Calculated properties

formula	space group	system	functional	remark	result
formation of cyclo[C(CC)CHCHCHCHCH]* and H* from cyclo[C(CHC)CHCHCHCHCH]* on the Ru(10-15) facet	-	-	rev-vdW-DF2	-	r(C···H) of the scissile bond in the transition structure 1.56 Å; magnitude of the TS imaginary frequency with the slab atoms held fixed 997 cm⁻¹; transition-state net Bader charge of the adsorbate -1.12 e; zero-point energy contribution to the forward activation barrier -0.18 eV
Mo(CH2CHCHCH2)(CH2CHCHCH)* dissociation into Mo(CH2CHCHCH2)* and CH2CHCHCH* on Mo(110)	-	-	optB88-vdW//rev-vdW-DF2	the same calculation in rev-vdW-DF2 missed its lab check	activation energy from the adsorbed reactant 0.87 eV
amorphous InGaZnO4 generated with a cooling rate of 270 K/ps	-	O atom (bonded to 2 In and 2 Zn; 3.65 Å from the defect) at an O vacancy holding one H (charge +1; as H on metal; the missing O was bonded to 1 In and 3 Zn; nearest metals Zn at 1.9 Å, Zn at 1.9 Å, Zn at 2.3 Å, In at 2.4 Å and Ga at 3.6 Å)	HSE06 on r²SCAN geometries	such values missed their lab check; a learned potential made the glass	nuclear quadrupole coupling constant C_Q of ¹⁷O 1.82 MHz
suspended 5-cation-layer-thick membrane cut parallel to the (110) plane of polar orthorhombic HfO2 (Pmn2_1)	-	indexed on a 3.4 × 5.1 × 3.8 Å cell, bare	r²SCAN+rVV10	not checked against measurements	projection of the mid-slab polar displacement onto its bulk direction, normalized by the bulk magnitude 102 %; modulus of the in-plane polar displacement uIP (cations relative to anions, slab centre) 0.319 Å; out-of-plane polar displacement of cations relative to anions at the film centre (magnitude) 0.000 Å
amorphous SiO2 with 4.1 OH/nm²	-	reaction O-H* + Hf(OiPr)4 → O-Hf(OiPr)3* + iPrOH (Hf(OiPr)4 = tetraisopropoxohafnium) at a full inhibitor layer of (dimethylamino)trimethylsilane (bound by SiMe3(NMe2) + H* → SiC3H9* + C2H7N; 2.8 per nm²), 1.45 nm² cell, gas at 10 Pa	transition-state theory on ωB97M-V//r²SCAN+rVV10	not checked against measurements; one patch of a glass that a learned potential made; the slab has a lower form; with estimated vibrations	log₁₀ of the net reaction rate per surface site (s⁻¹) at 150 °C, side reactions ignored -8.3; log₁₀ of the net reaction rate per surface site (s⁻¹) at 250 °C, side reactions ignored -8.0; log₁₀ of the net reaction rate per surface site (s⁻¹) at 350 °C, side reactions ignored -7.7
diamond cubic Si	Fd-3m	vacancy–indium defect pair (V_Si–In_Si), charge 0, spin 1/2, about C2h symmetry, nucleus: Si with 4 Si at 2.36 to 2.38 Å, 3.93 Å from the atom with the most spin, mean of 2 alike	r²SCAN on HSE06 geometries	sensitive to the k-mesh	Voronoi atomic spin population ρ 0.014 electrons
Ge-H scission by OH⁻ (aq., GeH(SiH3)2-H cluster for SiGe)	-	3 further explicit waters, etchant at 1 mol/L, direct path with no adduct	r²SCAN-D4/SMD//B3LYP-D4	this method missed its lab check	reactant-complex free energy at 25 °C, referenced to the free reactants 33.7 kJ mol⁻¹; relative Gibbs free energy of the TS for Ge–O formation, Ge–H cleavage and H transfer at 25 °C (separated reactants = 0) 113.2 kJ mol⁻¹; ΔG of the product complex vs. separated reactants (25 °C) 16.3 kJ mol⁻¹
a free-standing (010) film of 6 cation layers cut from monoclinic (P21/c) ZrO2	-	at +3% biaxial strain, bare	r²SCAN+rVV10	this method missed its lab check	relative change in interlayer spacing from the bulk value for cation layers 1 and 2 (layer 1 at the surface, mean of the two faces) -6.3 %; relative change in interlayer spacing from the bulk value for cation layers 2 and 3 (layer 1 at the surface, mean of the two faces) 5.1 %; relative change in interlayer spacing from the bulk value for cation layers 3 and 4 (layer 1 at the surface, mean of the two faces) 0.7 %
a-Si3N4 slab terminated by NH2 (4.3 nm⁻²) and NH (4.3 nm⁻²)	-	reaction Mo(C6H6)2 → Mo(C6H6)* + C6H6, 1.16 nm² cell	rev-vdW-DF2//r²SCAN+rVV10	not checked against measurements; a structure isn't fully relaxed; its edge-sharing tetrahedra may be unusually reactive; one patch of a glass that a learned potential made; the slab has a lower form	reaction energy with the products still adsorbed, referenced to the separated reactants 0.46 eV; reaction energy from the separated reactants to the separated products 0.91 eV